Simulation summary

| Crystal | Space group | System | Theory | Remark | Average outward movement of the atoms coordinating the defect site [Å] | Largest displacement magnitude among host-lattice atoms [Å] |
|---|---|---|---|---|---|---|
| Nb3CP2 | R32 | neutral vacant phosphorus site (Va_P), 24-atom supercell | DFT (PBEsol) | - | -0.015 | 0.048 |
| Si6Ge5Sn | P3m1 | neutral germanium-on-silicon antisite (Ge_Si) (site 2 of 6), 36-atom supercell | DFT (PBEsol) | - | 0.040 | 0.041 |
| AlB5N6 | Cm | neutral vacant nitrogen site (Va_N) (site 1 of 6), 36-atom supercell | rVV10 | - | 0.067 | 0.309 |
| Sc3InN4 | Cmmm | neutral Sc vacancy (site 1 of 2), 32-atom cell | DFT (PBEsol) | - | 0.160 | 0.161 |
| Ga2Al2BP5 | Cm | neutral vacant gallium site (Va_Ga) (site 1 of 2), 30-atom supercell | DFT (PBE) | - | -0.241 | 0.273 |
| Sn2CSi5 | Cmm2 | neutral vacant silicon site (Va_Si) (site 2 of 3), 32-atom supercell | DFT (PBEsol) | - | -0.382 | 0.610 |
| ZnGe2SiTe2 | R3m | neutral tellurium-on-zinc antisite (Te_Zn), 24-atom supercell | PBE+D3(BJ) | - | 0.363 | 1.572 |
| HfTaNb2N4 | P3m1 | neutral tantalum-on-hafnium antisite (Ta_Hf), 32-atom supercell | r2SCAN meta-GGA | - | -0.018 | 0.018 |
| TiSe | Pnma | neutral vacant selenium site (Va_Se), 32-atom supercell | DFT (PBEsol) | - | -0.006 | 0.066 |
| SiGe | R-3m | neutral Si-on-Ge antisite, 64-atom cell | DFT (PBEsol) | - | -0.037 | 0.038 |
| In3GaSe3S | P3m1 | neutral vacant sulfur site (Va_S), 32-atom supercell | PBE+D3(BJ) | - | 0.355 | 0.764 |
| Li2Zn | Cm | neutral vacant lithium site (Va_Li) (site 2 of 2), 27-atom supercell | DFT (PBE) | - | -0.030 | 0.082 |
| Ti2Ag | I4/mmm | neutral titanium-on-silver antisite (Ti_Ag), (001)-oriented, in-plane biaxial strain of +2%, supercell size 27 atoms | DFT (PBEsol) | - | -0.008 | 0.020 |
| ScGe2SbTe5 | P3m1 | neutral scandium-on-germanium antisite (Sc_Ge) (site 2 of 2), 36-atom supercell | rev-vdW-DF2 | - | -0.048 | 0.290 |
| SrPtGe3 | I4mm | neutral Pt vacancy, 25-atom cell | DFT (PBEsol) | - | -0.110 | 0.141 |
| LaCo2C2 | I4/mmm | neutral vacant lanthanum site (Va_La), 25-atom supercell | DFT (PBEsol) | - | -0.056 | 0.379 |
| ZrTi5N6 | P-3m1 | neutral N vacancy (site 1 of 3), 48-atom cell | DFT (PBEsol) | - | 0.053 | 0.080 |
| MgZn4S4Se | Cm | neutral vacant zinc site (Va_Zn) (site 4 of 4), 30-atom supercell | DFT (PBEsol) | - | -0.022 | 0.111 |
| wurtzite MgO | P63mc | neutral vacant magnesium site (Va_Mg), 36-atom supercell | r2SCAN meta-GGA | - | 0.213 | 0.255 |
| CdZn5S6 | P3m1 | neutral vacant zinc site (Va_Zn) (site 3 of 5), 48-atom supercell | DFT (PBEsol) | - | -0.056 | 0.155 |
| stannite-type Cu2CoSiS4 | - | neutral silicon-on-copper antisite (Si_Cu), 32-atom supercell | DFT (PBE) | not the ground state | -0.059 | 0.115 |
| Al2O3 | R-3 | neutral Al vacancy (site 3 of 3), 40-atom cell | r2SCAN meta-GGA | - | 0.133 | 0.181 |
| Zr2CN | R-3m | neutral vacant carbon site (Va_C), 28-atom supercell | DFT (PBEsol) | - | 0.093 | 0.095 |
| ZrTi3N4 | Pm-3m | neutral Zr-on-Ti antisite, 32-atom cell | r2SCAN meta-GGA | - | 0.051 | 0.051 |